[PBE0-D3(BJ)//ωB97X-D3(BJ)] the gas-phase ion-pair formation e⁻ + B(OH) → B⁺ + OH⁻ + e⁻ (remark: not checked against measurements): thermodynamic threshold (T = 0 K) = 13.73 eV
[harmonic transition-state theory on r²SCAN+rVV10//rev-vdW-DF2] loss of one O atom from adsorbed 2,4-pentanedionate to give CH₃CCHC(CH₃)O(a) and O(a) on Mo(110), acac: acetylacetonate (remark: the same calculation in rev-vdW-DF2 missed its lab check on barriers): log10 k_fwd (s⁻¹) at 200 °C = 10.5, log10 k_fwd (s⁻¹) at 300 °C = 11.0, log10 k_fwd (s⁻¹) at 400 °C = 11.3, log10 of the backward rate constant in site⁻¹ s⁻¹ at 300 °C and unit coverages = -5.9
[r²SCAN] near-interface trivalent silicon (two Si back bonds, one O back bond), HfO₂/SiO₂ bilayer on Si(001), 0.6 Å into the Si from interface 1, the upper (001) face of Si against SiO2, total charge 0, reaction: Si-Cl + H2O → Si-OH + HCl (remark: one path at one site in one model; the bonds that change differ from those named; only H's modes are counted, with one too many at the saddle; not checked against measurements): zero-point energy of the transition state minus that of the reactant state, with hydrogen = -0.117 eV, ZPE correction to the forward barrier (D) = -0.083 eV, ΔZPE‡_rev (H) = 0.001 eV, ZPE(transition state) − ZPE(final state) for deuterium = 0.000 eV, ΔE_ZPE (reaction, H) = -0.118 eV, difference in zero-point energy between products and reactants, with deuterium = -0.083 eV
[r²SCAN-D4//PBE0-D3(BJ)] gas-phase reaction Al(Me-amd)(C2H5)2 → Al(Me-amd)(C2H5) + C2H5, Me-amd: N,N'-dimethylacetamidinate (remark: not checked against measurements): ΔHr(T = 298 K) = 301.2 kJ/mol
[PBE0-D3(BJ)] gas-phase reaction Ti(OMe)4(NMe3) → Ti(OMe)4 + NMe3 (remark: not checked against measurements): BDE_298 = 54.0 kJ/mol, reaction entropy ΔSr (298 K, 1 bar) = 187 J/(mol K)
[r²SCAN] non-crystalline In–Ga–Zn oxide with [In]:[Ga]:[Zn] = 3:1:1, In atom (bonded to 5 O; to 6 O without the defect; 2.63 Å from the defect) at interstitial H (charge +1; as a hydroxyl; nearest metals Ga at 2.6 Å, In at 2.6 Å, In at 2.6 Å, In at 3.0 Å and Zn at 3.2 Å) (remark: not checked against measurements; a learned potential made the glass; without the cell's charged background, about 0.2 eV higher per unit of positive charge; with the core hole its sign may differ): initial-state chemical shift of the In 1s binding energy from its mean in the defect-free film = 0.18 eV, In 1s binding energy shift without final-state effects, relative to the same atom in the absence of the defect = 0.17 eV
[rev-vdW-DF2//r²SCAN+rVV10] AlN(0001), with three F for every four top Al atoms, etch step *AlF + *N + HF(g) + H2O(g) → *AlF-F + *N-H + H2O(g) (HF splitting its H-F bond over AlF and N, with H2O as the proton's relay), at a site with one N that starts bonded to Al at 1.91, Al at 1.93, Al at 1.94 and Al at 1.95 Å, 1.00 nm² cell (remark: not checked against measurements; the polar slab has an unscreened field): total adsorption energy of the two co-adsorbed reactants (negative for exothermic adsorption) = -3.39 eV
[BEEF-vdW on rescaled rev-vdW-DF2 geometries] N in place of one Al atom 1.1 Å below the Al-terminated Al3Ti(110) surface, N relaxes off the site (remark: the same calculation in rev-vdW-DF2 missed its lab check on pure metals; metastable, as a structure with a displaced host atom lies lower): E_form(N_Al) with respect to NH₃(g) − 3/2 H₂(g) and solid Al = 1.55 eV, segregation energy relative to the equivalent site 4.0 Å below the surface (negative if this site is favored) = 0.15 eV